Q: What does PBEsol give for Ta5RuN6 (R3, No. 146) (external pressure of 6 GPa)?
A: The cell length a is 5.361 Å, the c is 17.84 Å, the mass density is 12.22 g/cc, the average nearest-neighbour interatomic distance is 1.979 Å and the mean bond length between the Ru site and its 4 nearest neighbours is 2.071 Å.

Q: What does PBEsol give for RbLiTa2O6 (Fm-3m, No. 225) (external pressure of 2.5 GPa)?
A: The cell length a is 7.933 Å, the mass density is 7.321 g/cc, the average nearest-neighbour interatomic distance is 2.148 Å, the minimum first-shell distance around Li is 2.805 Å, the distance from Li to its farthest first-shell neighbor is 2.805 Å and the volume strain εV is -1.176 %.